Calculated properties

| compound | case | theory | remark | result |
|---|---|---|---|---|
| first transition state in the aqueous cleavage of the Si-O bond of SiH2(OH)-OSiH3 (a cluster model of hydrogen silsesquioxane) by H3PO4 | 3 further explicit waters, etchant at 1 mol/L, associative path; at this point: Si-O forms | B3LYP-D4/C-PCM | - | distance between the central Si and the leaving O 1.668 Å; magnitude of the imaginary vibrational frequency 82 1/cm; bond-forming Si–O distance 2.192 Å; forming bond–leaving group bond angle 83 degrees |
| SnH + Br channel of gas-phase SnHBr dissociation | - | r2SCAN-D4//ωB97X-D3(BJ) | not checked against measurements | bond dissociation energy at 0 K 3.38 eV |
| interstitial O in a non-crystalline In-Ga-Zn mixed oxide (In:Ga:Zn = 1:2:1 by moles of metal) | site relaxing to a peroxide at q = 0, d(O–Zn) = 2.03 Å and d(O–In) = 2.17 Å on the first O, d(O–In) = 2.18, 2.25, 2.52 Å on the second | HISS | a learned potential made the glass; not checked against measurements, and a related check on crystals missed; a single hole may be bound too weakly; one site in one model | effective correlation energy U -0.22 eV |
| isolated neutral Te–Xe atom pair | lowest-energy electronic solution found | scalar-relativistic r2SCAN | - | E_HOMO at R = 0.35 Å -2.62 eV; E_HOMO at R = 0.4 Å -4.48 eV; E_HOMO at R = 0.45 Å -7.30 eV; E_HOMO at R = 0.5 Å -7.50 eV; E_HOMO at R = 0.6 Å -4.65 eV; E_HOMO at R = 0.7 Å -4.47 eV |